[LAK on r²SCAN geometries] amorphous InGaZnO4 of low density (5.24 g/cm³), Zn atom (neighbours O at 1.96, 2.00, 2.01 and 2.06 Å; nearest metal In at 3.00 Å; 5.05 Å from the defect) at an O vacancy holding one H (charge 0; as H on metal; the missing O was bonded to 2 In and 1 Ga; nearest metals Ga at 1.9 Å, In at 2.3 Å, In at 2.4 Å, In at 2.9 Å and Ga at 3.2 Å) (remark: a learned potential made the glass; this form is never the stable one in HSE06): s-projected atomic spin population (PAW sphere) = 0.006 electrons, atomic p spin population (PAW sphere) = 0.005 electrons, d contribution to the atomic spin moment inside the PAW sphere = 0.002 electrons
[r2SCAN meta-GGA] amorphous In-Ga-Zn oxide (In:Ga:Zn = 1:1:2), Ga atom (neighbours O at 1.77, 1.82 and 1.92 Å; nearest metal In at 2.65 Å; 3.15 Å from the defect) with the most spin in its sphere at an O vacancy holding one H (charge 0; as H on metal; the missing O was bonded to 1 In and 2 Zn; nearest metals Zn at 1.7 Å, Zn at 2.0 Å, In at 2.3 Å, Zn at 3.0 Å and Zn at 3.1 Å) (remark: a learned potential made the glass; this form is never the stable one in HSE06): s-projected atomic spin population (PAW sphere) = 0.063 electrons, atomic p spin population (PAW sphere) = 0.098 electrons, d contribution to the atomic spin moment inside the PAW sphere = 0.015 electrons